Crystal; Symmetry; System; Method; Result
hexagonal ScZrZn4Ga2; No. 187; -; r2SCAN meta-GGA; density of states within about 0.2 eV of the Fermi level 0.481 states/eV per atom
tetragonal CaIr2SiP; No. 107; on the lattice of CaCo2SiP; HSE06 hybrid DFT; density of states within about 0.2 eV of the Fermi level 0.225 states/eV per atom
Y2ZrAl6; P6/mmm; -; DFT (PBEsol); "density of states within about 0.2 eV of the Fermi level 0.326 states/eV per atom; shear modulus (Hill average) 70.51 GPa; Young's modulus (Hill average) 168.0 GPa; elastic constant C11 193.5 GPa; elastic constant C12 45.14 GPa; elastic constant C13 55.67 GPa"
cubic YCo4Ga; No. 216; -; DFT (PBEsol); "density of states within about 0.2 eV of the Fermi level 1.361 states/eV per atom; spin polarisation near the Fermi level -58.04 %; shear modulus (Hill average) 30.52 GPa; Young's modulus (Hill average) 85.70 GPa; elastic constant C11 177.2 GPa; elastic constant C12 134.6 GPa"